Calculated properties

r2SCAN, initial state alone run on GeO8Ti3 [C222, no. 21], element: Ti finished: site-averaged Ti 2p3/2 BE (initial-state approximation) = 453.59 eV, span of 2p3/2 core-level energies over all titanium sites without final-state effects = 0.03 eV